formula; space group; case; theory; volume [Å³ per atom]
CoNiCuAl3; No. 63; at 3 GPa; PET-OMAD-S (machine-learned potential); 11.9
In3Au; No. 225; -; GGA-PBE; 24.6
ordered Mg0.5Zn0.5O; No. 156; -0.5% uniaxial strain along [1-100]; PET-OMAD-S (machine-learned potential); 11.8
Cs2CuYBr6; No. 225; -; GGA-PBE; 33.1